Computed values

Compound & Symmetry & System & Method & Remark & Result & measured \\
\hline
Ag$_{3}$SO$_{4}$F & P-43m & ε$_{biax}$ = -3.6% in the (001) plane, all other strains zero & DD-RSH-CAM & - & theoretical min. direct gap 5.711 eV & - \\
Sb$_{2}$OS$_{2}$ & C2/m & - & rev-vdW-DF2 & doubtful & conduction-band effective mass 0.37 m₀ & - \\
Cu3AsS4 & Pm & - & PBEsol & - & ΔE$_{f}$ -0.2 eV per atom & Cu3AsS4 (phase not stated): formation enthalpy = -172.2 kJ/mol (298 K, EMF) \\
BaVAsO6 & P312 & - & PBEsol & - & theoretical min. direct gap 1.379 eV & - \\
Sr$_{2}$Zr$_{3}$O$_{8}$ & C2/m & - & MACE-MPA-0 (machine-learned potential) & - & ΔE$_{f}$ -3.4 eV per atom & - \\
Ni$_{3}$InSnS$_{2}$ & R-3m & ε$_{biax}$ = +1.5% in the (0001) plane, all other strains zero & PBEsol & - & theoretical bandgap energy 0.0 eV & - \\
URhGa5 & P4/mmm & +0.8% uniaxial strain along [100] & MACE-MPA-0 (machine-learned potential) & - & minimum optical phonon frequency ω$_{min}$ at the Γ point (imaginary modes negative) 97.26 cm-1 & - \\
Li$_{3}$VO$_{4}$ & I4/mmm & - & PET-OMat-S (machine-learned potential) & - & bulk modulus B$_{0}$ 91 GPa & - \\
Bi$_{4}$Sb$_{3}$Se & Pm & keeping the Bi$_{4}$As$_{3}$Se lattice & PBEsol & - & DOS within ~0.2 eV of E$_{F}$ 0.434 states/eV per atom & - \\
Ag$_{2}$ZnSiTe$_{4}$ & I-4 & - & PET-OMat-S (machine-learned potential) & - & modulus of rigidity (Hill average) 15.83 GPa; VRH Young's modulus 42.10 GPa; C11 56.60 GPa; C12 35.14 GPa; C13 34.61 GPa; C33 50.30 GPa & - \\
D022 NbAl$_{3}$ & I4/mmm & ε$_{biax}$ = -2% in the (110) plane & PET-OMAD-S (machine-learned potential) & - & strain energy per atom 11.96 meV per atom; direction-averaged in-plane stress σ$_{ip}$ (positive for tension) -6.488 GPa & - \\
In$_{2}$PSb & P-4m2 & at a pressure of 6 GPa & LDA & - & DOS within ~0.2 eV of E$_{F}$ 0.365 states/eV per atom; avg. Fermi velocity v$_{F}$ 10.31 10⁵ m/s & - \\